{"compound": "amorphous multicomponent oxide with In, Ga and Zn cations in a mole ratio of 10:1:1", "system": "O atom (bonded to 3 In and 1 Zn; 3.81 Å from the defect) at an O vacancy holding two H (charge +2; as one H on metal and a hydroxyl; the missing O was bonded to 3 In; nearest metals In at 1.8 Å, In at 2.3 Å, In at 2.3 Å, In at 3.2 Å and In at 3.6 Å)", "method": "HSE06 on r2SCAN geometries", "remark": "such values missed their lab check; a learned potential made the glass", "C_Q (e²qQ/h) of ¹⁷O [MHz]": 2.18}
{"compound": "amorphous In-Ga-Zn oxide (In:Ga:Zn = 1:1:4)", "system": "O atom (bonded to 1 In and 4 Zn; to 4 Zn without the defect; 3.32 Å from the defect) at an O vacancy (charge +2; the missing O was bonded to 2 Ga and 1 Zn; nearest metals Zn at 2.6 Å, Ga at 3.0 Å, Zn at 3.1 Å, Ga at 3.1 Å and In at 3.1 Å)", "method": "LAK on r2SCAN geometries", "remark": "such values missed their lab check; a learned potential made the glass; includes a lasting rearrangement of the glass", "C_Q (e²qQ/h) of ¹⁷O [MHz]": 2.46}
{"compound": "amorphous In-Ga-Zn oxide (In:Ga:Zn = 2:2:1)", "system": "O atom (bonded to 2 In and 1 Ga; 3.73 Å from the defect) at interstitial H (charge -1; as H on metal; nearest metals In at 1.8 Å, In at 2.0 Å, Ga at 2.8 Å, In at 3.1 Å and Zn at 3.2 Å)", "method": "HSE06 on r2SCAN geometries", "remark": "such values missed their lab check; a learned potential made the glass; usually not the lowest form at this charge", "C_Q (e²qQ/h) of ¹⁷O [MHz]": 4.41}
{"compound": "melt-quenched amorphous InGaZnO₄ (quench rate 3 K/ps)", "system": "O atom (bonded to 2 Ga and 1 Zn; to 1 In, 2 Ga and 1 Zn without the defect; 3.57 Å from the defect) at an O vacancy (charge 0; the missing O was bonded to 3 In and 1 Zn; nearest metals In at 1.4 Å, In at 2.0 Å, In at 2.7 Å, Zn at 2.7 Å and Ga at 3.1 Å)", "method": "LAK on r2SCAN geometries", "remark": "such values missed their lab check; a learned potential made the glass; it may ionize in a larger cell", "C_Q (e²qQ/h) of ¹⁷O [MHz]": 4.00}
{"compound": "amorphous In-Ga-Zn oxide (In:Ga:Zn = 2:1:1)", "system": "O atom (bonded to 1 In, 1 Ga and 1 Zn; 3.61 Å from the defect) at an O vacancy holding one H (charge +1; as H on metal; the missing O was bonded to 2 In and 2 Zn; nearest metals Zn at 1.8 Å, Zn at 2.0 Å, In at 2.3 Å, In at 2.6 Å and Ga at 3.4 Å)", "method": "LAK on r2SCAN geometries", "remark": "such values missed their lab check; a learned potential made the glass", "C_Q (e²qQ/h) of ¹⁷O [MHz]": 4.92}
{"compound": "a-InZnO (In:Zn = 1:3)", "system": "O atom (bonded to 4 Zn; 2.62 Å from the defect) at interstitial H (charge -1; as H on metal; nearest metals Zn at 1.8 Å, Zn at 1.9 Å, In at 2.1 Å, Zn at 2.9 Å and Zn at 3.0 Å)", "method": "DFT (r2SCAN)", "remark": "such values missed their lab check; a learned potential made the glass; usually not the lowest form at this charge", "C_Q (e²qQ/h) of ¹⁷O [MHz]": 4.45, "quadrupole asymmetry parameter η": 0.33}
{"compound": "amorphous multicomponent oxide with In, Ga and Zn cations in a mole ratio of 3:1:1", "system": "O atom (bonded to 3 In and 1 Ga; 2.91 Å from the defect) at interstitial H (charge -1; as a hydroxyl; nearest metals In at 2.4 Å, In at 2.5 Å, In at 2.9 Å, Ga at 2.9 Å and Ga at 3.3 Å)", "method": "LAK on r2SCAN geometries", "remark": "such values missed their lab check; a learned potential made the glass; metals trap two of the electrons, and in HSE06 such forms are almost never as stable as charge +1", "C_Q (e²qQ/h) of ¹⁷O [MHz]": -3.05}
{"compound": "amorphous In-Ga-Zn oxide (In:Ga:Zn = 2:1:2)", "system": "O atom (bonded to 3 In; 2.99 Å from the defect) at interstitial H (charge -1; as H on metal; nearest metals Zn at 1.7 Å, In at 1.8 Å, In at 2.4 Å, In at 3.1 Å and Zn at 3.6 Å)", "method": "HSE06 on r2SCAN geometries", "remark": "such values missed their lab check; a learned potential made the glass; usually not the lowest form at this charge", "C_Q (e²qQ/h) of ¹⁷O [MHz]": 5.55}
{"compound": "amorphous In-Zn oxide (In:Zn = 1:1)", "system": "O atom (bonded to 3 In; to 3 In and 1 Zn without the defect; 2.95 Å from the defect) at an O vacancy holding two H (charge 0; as two H on metals; the missing O was bonded to 2 In and 1 Zn; nearest metals Zn at 1.9 Å, In at 2.0 Å, In at 2.1 Å, In at 3.1 Å and In at 3.4 Å)", "method": "HSE06 on r2SCAN geometries", "remark": "such values missed their lab check; a learned potential made the glass; includes a lasting rearrangement of the glass", "C_Q (e²qQ/h) of ¹⁷O [MHz]": 5.51}
{"compound": "amorphous multicomponent oxide with In, Ga and Zn cations in a mole ratio of 1:3:6", "system": "O atom (bonded to 1 Ga and 3 Zn; 2.76 Å from the defect) at an O vacancy (charge +2; the missing O was bonded to 2 Ga and 2 Zn; nearest metals Zn at 2.4 Å, Ga at 2.4 Å, Zn at 2.5 Å, Ga at 3.0 Å and Zn at 3.1 Å)", "method": "HSE06 on r2SCAN geometries", "remark": "such values missed their lab check; a learned potential made the glass; the sign means little, as η is near 1", "C_Q (e²qQ/h) of ¹⁷O [MHz]": -3.11}
{"compound": "amorphous multicomponent oxide with In, Ga and Zn cations in a mole ratio of 5:1:3", "system": "O atom (bonded to 3 In and 1 Zn at 2.09 to 2.30 Å), defect-free, quenched sample 2", "method": "LAK on r2SCAN geometries", "remark": "such values missed their lab check; a learned potential made the glass", "C_Q (e²qQ/h) of ¹⁷O [MHz]": 3.48}
{"compound": "amorphous multicomponent oxide with In, Ga and Zn cations in a mole ratio of 1:3:2", "system": "O atom (bonded to 2 Ga and 1 Zn; 2.69 Å from the defect) at an O vacancy holding one H (charge +1; as H on metal; the missing O was bonded to 1 In, 1 Ga and 1 Zn; nearest metals Zn at 1.8 Å, In at 2.2 Å, Ga at 2.7 Å, Zn at 3.3 Å and Zn at 3.7 Å)", "method": "DFT (r2SCAN)", "remark": "such values missed their lab check; a learned potential made the glass", "C_Q (e²qQ/h) of ¹⁷O [MHz]": 5.95, "quadrupole asymmetry parameter η": 0.86}